| crystal | symmetry | system | method | remark | surface energy γ [J/m2] |
|---|---|---|---|---|---|
| Ru2AgCu3 | Amm2 | (010) surface, 7.5 Å film | HSE06 hybrid DFT | doubtful: it includes the strain energy of another functional's geometry | 1.30 |
| RbIO3 | Pmn21 | (110) surface, 10.9 Å film | HISS+SOC | doubtful: it includes the strain energy of another functional's geometry | 0.24 |
| Sr<sub>2</sub>Ca<sub>4</sub>La (11-20) surface | No. 156 | 9.7-Å-thick slab | WC | doubtful: it includes the strain energy of another functional's geometry | 0.72 |
| Ba5Sr2Au2 | P-3m1 | (11-20) surface, 6.7 Å film | AM05 | doubtful: it includes the strain energy of another functional's geometry | 0.53 |
| TaIr<sub>5</sub> (100) surface | No. 65 | 7.7-Å-thick slab | r2SCAN meta-GGA | - | 3.41 |
| La<sub>3</sub>Zn<sub>2</sub> (110) surface | No. 139 | 7.9-Å-thick slab | r2SCAN meta-GGA | - | 0.79 |
| BaCaZn | C2/m | (010) surface, 8.9 Å film | PET-OMAD-S (machine-learned potential) | - | 0.39 |
| PtFeO<sub>2</sub> (11-20) surface | No. 166 | 6.9-Å-thick slab | GGA-PBEsol | doubtful | 1.47 |